Simulation summary

amorphous HfO2 between Pt(111) electrodes, Pt atom (bonded to 1 N at 1.96 Å, 7 Pt at 2.71 to 2.83 Å and 1 Hf at 3.50 Å; bonded to the added N; in the electrode's outer plane) at interstitial N (0.9 Å outside the electrode's outer plane) in a stack / LAK ΔSCF on r²SCAN geometries (remark: atoms' shifts narrowly missed their lab check; one small model of the interface; the stack has a lower, rebuilt form) / Pt 4f core-level shift (CLS) referenced to the same atom in the defect-free cell: 0.80 eV